Calculated properties

We ran DFT (PBEsol) on BaSnS2 [No. 14] (+2% axial strain in the [010] direction) and found that its lowest optical phonon at the zone centre (negative if imaginary) is 20.36 cm⁻¹, its mean electronic relative permittivity is 7.663 and its long-wavelength refractive index (mean over directions) is 2.768.
When CaHgBi [No. 216] (constrained to the CaAuBi lattice) is calculated with PET-MAD-S 1.6 (machine-learned potential), the lowest optical phonon at the zone centre (negative if imaginary) is 101.4 cm⁻¹.
We ran DFT (PBEsol) on AlInGa4As6 [No. 8] (+2.4% isotropic strain within the (001) plane) and found that its lowest optical phonon at the zone centre (negative if imaginary) is 54.94 cm⁻¹.
When YSc6N7 [No. 166] is calculated with PET-OMat-S (machine-learned potential), the lowest optical phonon at the zone centre (negative if imaginary) is 86.58 cm⁻¹.
We ran DFT (PBE) on magnesium germanium diarsenide (MgGeAs2) [No. 33] and found that its lowest optical phonon at the zone centre (negative if imaginary) is 52.60 cm⁻¹.
We ran PET-OMAD-S (machine-learned potential) on Hf3SiCN3 [No. 99] and found that its lowest optical phonon at the zone centre (negative if imaginary) is -327.7 cm⁻¹.
When InGaN2 [No. 115] is calculated with DFT (PBEsol), the lowest optical phonon at the zone centre (negative if imaginary) is 146.0 cm⁻¹.
We ran DFT (PBEsol) on cubic Laves phase YCo2 [No. 227] and found that its lowest optical phonon at the zone centre (negative if imaginary) is 113.2 cm⁻¹.
We ran DFT (PBEsol) on AlGa3P4 [No. 215] and found that its lowest optical phonon at the zone centre (negative if imaginary) is 97.08 cm⁻¹.
We ran MACE-MPA-0 (machine-learned potential) on YScInN3 [No. 6] and found that its lowest optical phonon at the zone centre (negative if imaginary) is 94.99 cm⁻¹.
When TiPd5 [No. 216] is calculated with PET-OMat-S (machine-learned potential), the lowest optical phonon at the zone centre (negative if imaginary) is -67.15 cm⁻¹.
We ran PET-MAD-S 1.6 (machine-learned potential) on Sn5STe4 [I4/mmm] and found that its lowest optical phonon at the zone centre (negative if imaginary) is -126.4 cm⁻¹.
We ran MACE-MPA-0 (machine-learned potential) on MgCu4O5 [No. 166] and found that its lowest optical phonon at the zone centre (negative if imaginary) is -166.0 cm⁻¹.
We ran SevenNet-0 (machine-learned potential) on Zr3HfO8 [No. 166] and found that its lowest optical phonon at the zone centre (negative if imaginary) is 77.53 cm⁻¹.
When CdHg2Zn2Te5 [No. 44] is calculated with DFT (r2SCAN), the lowest optical phonon at the zone centre (negative if imaginary) is 15.00 cm⁻¹.
We ran bond-order (force field) on wurtzite cadmium(II) selenide [No. 186] (+2.4% isotropic strain within the (0001) plane) and found that its lowest optical phonon at the zone centre (negative if imaginary) is 62.11 cm⁻¹.